YFe2CoC (space group P4/mmm) by GGA-PBEsol (remark: without LO-TO splitting) -> highest phonon wavenumber at q = 0 (without LO–TO splitting) 553 cm⁻¹
Ca₂Pd₃Ga (space group No. 166) by HSE (remark: without LO-TO splitting) -> highest phonon wavenumber at q = 0 (without LO–TO splitting) 230 cm⁻¹
Sb₂S₂Se (space group No. 166) by PET-MAD-S 1.6+D3(BJ) (machine-learned potential) (remark: without LO-TO splitting) -> highest phonon wavenumber at q = 0 (without LO–TO splitting) 281 cm⁻¹
Ni2Ti3Cu3Al2 (space group Pm) by EAM (force field) (remark: without LO-TO splitting) -> highest phonon wavenumber at q = 0 (without LO–TO splitting) 301 cm⁻¹
Mg2Zr2NiPdIn2 (space group P-4m2) by SevenNet-l3i5 (machine-learned potential) (remark: without LO-TO splitting) -> highest phonon wavenumber at q = 0 (without LO–TO splitting) 241 cm⁻¹
BaRuAs (space group No. 129) by r²SCAN+D3(BJ) (remark: without LO-TO splitting) -> highest phonon wavenumber at q = 0 (without LO–TO splitting) 270 cm⁻¹
Ca₂LaNaSe₄ (space group No. 65) by PET-OMAD-S (machine-learned potential) (remark: without LO-TO splitting) -> highest phonon wavenumber at q = 0 (without LO–TO splitting) 208 cm⁻¹
AgAlGeSe₄ (space group No. 82) by GGA-PBEsol (remark: without LO-TO splitting) -> highest phonon wavenumber at q = 0 (without LO–TO splitting) 355 cm⁻¹
InRhCo₂C (space group No. 123) by SevenNet-0 (machine-learned potential) (remark: without LO-TO splitting) -> highest phonon wavenumber at q = 0 (without LO–TO splitting) 382 cm⁻¹
rock-salt yttrium monosulphide by GGA-PBEsol (remark: without LO-TO splitting) -> highest phonon wavenumber at q = 0 (without LO–TO splitting) 300 cm⁻¹
TaSn (space group No. 194) by GGA-PBEsol (remark: without LO-TO splitting) -> highest phonon wavenumber at q = 0 (without LO–TO splitting) 236 cm⁻¹
Al₃AuO₆ (space group No. 2) by MACE-MPA-0 (machine-learned potential) (remark: without LO-TO splitting) -> highest phonon wavenumber at q = 0 (without LO–TO splitting) 737 cm⁻¹
CdGaAlSe₃Te (space group No. 1) by GGA-PBEsol (remark: without LO-TO splitting) -> highest phonon wavenumber at q = 0 (without LO–TO splitting) 357 cm⁻¹
COTe (space group No. 160), +2% uniaxial deformation along [112̄0], cell otherwise fixed by optB88-vdW (remark: doubtful: the differences between the cells may be largely numerical noise or rounding; without LO-TO splitting) -> highest phonon wavenumber at q = 0 (without LO–TO splitting) 1864 cm⁻¹
Ca₃In₂O₆ (space group No. 139) by vdW-DF3-opt1 (remark: without LO-TO splitting) -> highest phonon wavenumber at q = 0 (without LO–TO splitting) 679 cm⁻¹
Zr₃TiSe₈ (space group No. 215) by GGA-PBEsol (remark: without LO-TO splitting) -> highest phonon wavenumber at q = 0 (without LO–TO splitting) 256 cm⁻¹
Li₃TaSe₄ (space group No. 121) by PET-OMAD-S (machine-learned potential) (remark: without LO-TO splitting) -> highest phonon wavenumber at q = 0 (without LO–TO splitting) 310 cm⁻¹
CeRu₂As₂ (space group No. 139) by PET-OMat-S (machine-learned potential) (remark: without LO-TO splitting) -> highest phonon wavenumber at q = 0 (without LO–TO splitting) 265 cm⁻¹
Sc₂CF₂ (space group No. 166) by SevenNet-0+D3(BJ) (machine-learned potential) (remark: without LO-TO splitting) -> highest phonon wavenumber at q = 0 (without LO–TO splitting) 528 cm⁻¹
Sc₄PtNi₂Al (space group No. 166) by MACE-MPA-0 (machine-learned potential) (remark: without LO-TO splitting) -> highest phonon wavenumber at q = 0 (without LO–TO splitting) 283 cm⁻¹
CsIF (space group No. 139) by WC (remark: without LO-TO splitting) -> highest phonon wavenumber at q = 0 (without LO–TO splitting) 272 cm⁻¹
plutonium dodecaboride (PuB₁₂) (space group No. 225) by r²SCAN (remark: without LO-TO splitting) -> highest phonon wavenumber at q = 0 (without LO–TO splitting) 1033 cm⁻¹
ZrCuAl (space group P-62m) by r²SCAN (remark: without LO-TO splitting) -> highest phonon wavenumber at q = 0 (without LO–TO splitting) 346 cm⁻¹
TiMoCo₁₀ (space group No. 148) by SevenNet-l3i5 (machine-learned potential) (remark: without LO-TO splitting) -> highest phonon wavenumber at q = 0 (without LO–TO splitting) 294 cm⁻¹